r2SCAN with spin–orbit coupling predicts that rhombohedral Ag2 O6 Te1 Zr1 (R-3) has a valence-band spin-splitting energy of 0.00 meV, a VB spin-splitting coefficient α of 0.00 eV Å, a spin-orbit-induced spin splitting in the conduction band of 0.00 meV and a k-linear conduction-band spin-splitting coefficient of 0.00 eV Å.
r2SCAN with spin–orbit coupling gives orthorhombic Cs4 F2 O1 (Pbam) a valence-band spin-splitting energy of 0.00 meV, a VB spin-splitting coefficient α of 0.00 eV Å, a spin-orbit-induced spin splitting in the conduction band of 0.00 meV and a k-linear conduction-band spin-splitting coefficient of 0.00 eV Å.
r2SCAN with spin–orbit coupling gives monoclinic C12H13FO4 (P21) a valence-band spin-splitting energy of 1 meV and a spin-orbit-induced spin splitting in the conduction band of 0.00 meV.
r2SCAN with spin–orbit coupling gives C6H22Cl4N2Sn (P-1) a valence-band spin-splitting energy of 0.00 meV, a VB spin-splitting coefficient α of 0.00 eV Å, a spin-orbit-induced spin splitting in the conduction band of 0.00 meV and a k-linear conduction-band spin-splitting coefficient of 0.00 eV Å.
r2SCAN with spin–orbit coupling predicts that orthorhombic Ba2 Ca1 N4 Os1 (Pmmn) has a valence-band spin-splitting energy of 0.00 meV, a VB spin-splitting coefficient α of 0.00 eV Å, a spin-orbit-induced spin splitting in the conduction band of 0.00 meV and a k-linear conduction-band spin-splitting coefficient of 0.00 eV Å.
r2SCAN with spin–orbit coupling gives monoclinic K5 Np1 S6 (C2/m) a valence-band spin-splitting energy of 0.00 meV, a VB spin-splitting coefficient α of 0.00 eV Å, a spin-orbit-induced spin splitting in the conduction band of 0.00 meV and a k-linear conduction-band spin-splitting coefficient of 0.00 eV Å.
r2SCAN with spin–orbit coupling predicts that cubic Sr2CaWO6 has a valence-band spin-splitting energy of 0.00 meV, a VB spin-splitting coefficient α of 0.00 eV Å, a spin-orbit-induced spin splitting in the conduction band of 0.00 meV and a k-linear conduction-band spin-splitting coefficient of 0.00 eV Å.
r2SCAN with spin–orbit coupling gives tetragonal Al1 F4 Rb1 (P4/mmm) a valence-band spin-splitting energy of 0.00 meV, a VB spin-splitting coefficient α of 0.00 eV Å, a spin-orbit-induced spin splitting in the conduction band of 0.00 meV and a k-linear conduction-band spin-splitting coefficient of 0.00 eV Å.
r2SCAN with spin–orbit coupling predicts that tetragonal Ag5 Au1 F8 (I-4) has a valence-band spin-splitting energy of 13 meV, a VB spin-splitting coefficient α of 0.09 eV Å and a spin-orbit-induced spin splitting in the conduction band of 0.00 meV.
r2SCAN with spin–orbit coupling predicts that monoclinic Ca1 O4 Te1 (P21/c) has a valence-band spin-splitting energy of 0.00 meV, a VB spin-splitting coefficient α of 0.00 eV Å, a spin-orbit-induced spin splitting in the conduction band of 0.00 meV and a k-linear conduction-band spin-splitting coefficient of 0.00 eV Å.
r2SCAN with spin–orbit coupling predicts that triclinic C24H30N6O6S4 (P-1) has a valence-band spin-splitting energy of 0.00 meV, a VB spin-splitting coefficient α of 0.00 eV Å, a spin-orbit-induced spin splitting in the conduction band of 0.00 meV and a k-linear conduction-band spin-splitting coefficient of 0.00 eV Å.
r2SCAN with spin–orbit coupling gives rhombohedral Cd2 Hg1 O3 (R-3m) a valence-band spin-splitting energy of 0.00 meV, a VB spin-splitting coefficient α of 0.00 eV Å, a spin-orbit-induced spin splitting in the conduction band of 0.00 meV and a k-linear conduction-band spin-splitting coefficient of 0.00 eV Å.
r2SCAN with spin–orbit coupling predicts that CsYCdSe3 (Cmcm) has a valence-band spin-splitting energy of 0.00 meV, a VB spin-splitting coefficient α of 0.00 eV Å, a spin-orbit-induced spin splitting in the conduction band of 0.00 meV and a k-linear conduction-band spin-splitting coefficient of 0.00 eV Å.
r2SCAN with spin–orbit coupling predicts that orthorhombic Ba2 K1 O5 Pa1 (Immm) has a valence-band spin-splitting energy of 0.00 meV, a VB spin-splitting coefficient α of 0.00 eV Å, a spin-orbit-induced spin splitting in the conduction band of 0.00 meV and a k-linear conduction-band spin-splitting coefficient of 0.00 eV Å.
r2SCAN with spin–orbit coupling predicts that monoclinic Cl4 Cs1 Nb1 O1 (C2) has a valence-band spin-splitting energy of 4 meV and a spin-orbit-induced spin splitting in the conduction band of 0.00 meV.
r2SCAN with spin–orbit coupling predicts that beta-BiNbO4 has a valence-band spin-splitting energy of 0.00 meV, a VB spin-splitting coefficient α of 0.00 eV Å, a spin-orbit-induced spin splitting in the conduction band of 0.00 meV and a k-linear conduction-band spin-splitting coefficient of 0.00 eV Å.